With r2SCAN, we obtain for a free-standing 0.22 nm thick (110) film of W in Im-3m (1 atomic layer, 300 K, current along [001]) (remark: not checked against measurements) a ballistic conductance per unit width G/W of 9.44 G₀/nm, a ballistic conductance normalised to cross-sectional area of 3.26 ×10¹⁵ S/m², a Sharvin conductance per unit area relative to the bulk value of 3.72 and a σ/σ_bulk (same constant τ) of 3.13. With rev-vdW-DF2//r2SCAN+rVV10, we obtain for the reaction ZrBr2* + F* + HBr(g) → ZrBr3* + HF(g) at a top Zr atom (originally bonded to 6 F) on ZrF4(100) in the β phase (in-plane supercell area: 1.54 nm2) (remark: not checked against measurements; a state may be metastable) a reaction energy of the ligand's uptake of 0.66 eV.